According to r²SCAN+rVV10, AuNb7S16 [P2/c] has a volume of 19.6 Å³ per atom.
At the r²SCAN+rVV10 level, TiS2 (titanium disulfide) [P6_3/mmc] shows a formation energy of -1.35 eV per atom. Experiment gives TiS2 (hexagonal, P-3m1) a formation enthalpy of -407.1 kJ/mol (298 K).
According to r²SCAN+U, CaCr2O4 [Pnma] has a density of 4.82 g/cm³ and an energy above competing phases of -71 meV/atom. Experimentally, it has a density of 4.87 g/cm³ (β).
According to r²SCAN, GaZrNbO6 [P321] has a net magnetic moment of 0.00 μB per atom.
At the r²SCAN level, Mg3ZnO4 [Pm-3m] shows a shear modulus of 119 GPa and a Young's modulus of 290 GPa.
According to r²SCAN+rVV10, the (1 0 -1) facet of NaLiMgSiTe4 [Pc] has a surface energy of 0.37 J/m².
At the r²SCAN level, ScNi4Si [P-6m2] shows a density of 6.72 g/cm³, an energy above competing phases of 100 meV/atom, a cohesive energy of 5.03 eV/atom and a states at Fermi level of 0.54 per eV per atom.
At the r²SCAN level, the (1 0 0) facet of Sr3NTe [Cmcm] shows a surface energy of 0.37 J/m².
At the r²SCAN level, the (0 0 1) facet of Sr3Be2ZnSi3 [Cmcm] shows a surface energy of 1.12 J/m².
At the r²SCAN level, the (1 1 0) facet of Ti2Ir2SnTe [I-42d] shows a surface energy of 1.68 J/m².
According to r²SCAN, ZrMnZn4 [F-43m] has a formation energy of -0.19 eV per atom.
At the r²SCANh level, Bi3ThGe5BO18 [P1] shows a computed least direct gap of 4.30 eV and a density of 6.40 g/cm³.
According to HSE06's gap, shifted by Allen-Heine-Cardona theory (r²SCAN) and a learned potential's expansion (of a structure that only it relaxed), calcium-ferrite-type CaGa2O4 [Pnma] has a band gap at 300 K, with r2SCAN's phonons of 4.37 eV.
At the r²SCAN+rVV10 level, TaFeP [Pnma] shows a formation energy of -0.77 eV per atom.
At the HSE06 level, Zr(TeO3)2 [P4_12_12] shows a computed least direct gap of 4.66 eV.
At the r²SCAN level, the (110) surface of Sr2GaTaO6 [I4/m] shows a surface energy of 1.38 J/m².
At the r²SCAN level, CoRh2Zn [P4/mmm] shows a density of 10.39 g/cm³, an energy above competing phases of 16 meV/atom, a cohesive energy of 4.49 eV/atom and a states at Fermi level of 0.62 per eV per atom.
According to r²SCAN+rVV10, NdCoSi [I41md] has a bulk modulus of 79 GPa.
At the r²SCAN level, the (2 1 1) facet of FeB-type manganese monoboride shows a work function of 4.54 eV.
According to r²SCAN, Ta4Re3Pd [P4/mmm] has a bulk modulus of 275 GPa.
At the HSE06 level, Li3Ba5Ag2Te5F5 [P-4m2] shows a formation energy of -2.37 eV per atom.
According to an optimally tuned hybrid (PBE-based), LiCuTe [F-43m] has a tuned share of exact exchange at short range of 26.2 % and a spread of the Wannier function that it's tuned on of 3.28 Å².
At the r²SCAN level, Ti6O7 [Fm-3m] shows a volume of 10.4 Å³ per atom.
According to derived from HSE06, and from the study of self-trapping (r²SCAN, with the carrier's self-interaction removed), with any spin-orbit correction, Cs2InAlO4 [I-4] has a computed band gap, with any spin-orbit shift, less the depth of the self-trapped hole's level of 2.92 eV.
According to r²SCAN, the (1 0 2) facet of Sr5Ge3 [P4/ncc] has a work function of 2.71 eV.
At the r²SCAN level, Sn4Os3O14 [Pnnm] shows a net magnetic moment of 0.00 μB per atom.
According to PBEsol, SmPd2Pb [Pmma] has a bulk modulus of 86 GPa.
At the r²SCAN level, Hf3Nb2Sb3 [P4/nmm] shows a density of 10.56 g/cm³, an energy above competing phases of 45 meV/atom, a cohesive energy of 5.42 eV/atom and a states at Fermi level of 0.35 per eV per atom.
At the r²SCAN level, Sc6Ti7N12 [R-3] shows a volume of 10.7 Å³ per atom.
At the r²SCAN+U+rVV10 level, V2TeO8 [P-3] shows an exfoliation energy of 19.9 meV/Å² and an exfoliation energy without the dispersion term of 8.2 meV/Å².
According to r²SCAN, SrHf15O31 [P1] has a shear modulus of 87 GPa and a Young's modulus of 227 GPa.
According to derived from a search for surface states (r²SCAN), Zn2Be2Se3S [Pmn2_1] (remark: may differ on a face or cut of like energy) has a share of the crystal's semilocal gap that the face keeps of 99 %.